DFT results

According to scalar-relativistic Hartree-Fock, an isolated pair of neutral S and Ca atoms (lowest electronic state found, relative to the separate atoms) (remark: not checked against measurements) has a two-body interaction energy at 0.15 Å separation of 11156.6 eV, a two-body interaction energy at 0.2 Å separation of 6403.2 eV, a two-body interaction energy at 0.25 Å separation of 4080.2 eV, a two-body interaction energy at 0.3 Å separation of 2815.3 eV, a two-body interaction energy at 0.35 Å separation of 1938.4 eV and a two-body interaction energy at 0.4 Å separation of 1371.3 eV. At the scalar-relativistic ωB97M-V level, an isolated Be⁰–Nb⁰ atom pair (lowest state found, referenced to the free atoms) (remark: not checked against measurements) shows a two-body interaction energy at 0.35 Å separation of 1008.5 eV, a two-body interaction energy at 0.4 Å separation of 715.1 eV, a two-body interaction energy at 0.45 Å separation of 517.6 eV, a two-body interaction energy at 0.5 Å separation of 383.0 eV, a two-body interaction energy at 0.6 Å separation of 222.6 eV and a two-body interaction energy at 0.7 Å separation of 136.4 eV.